First-principles data

| formula | case | functional | d_min(C_molecule–Cu_surface) [angstrom] | h(Ru) of the precursor above the uppermost heavy atom of the unperturbed layer [angstrom] | net QTAIM (Bader) charge of the adsorbed species [e] |
|---|---|---|---|---|---|
| bare Cu(111) | tricarbonyl(trimethylenemethane)ruthenium adsorbed on a full inhibitor layer of (dimethylamino)dimethyl(octyl)silane (bound by SiMe2(nOct)(NMe2) → SiC12H28N* + ½ H2; 1.3 per nm²), less one molecule per cell,, 1.48 nm² cell | r2SCAN+rVV10 | 2.11 | -2.3 | -0.76 |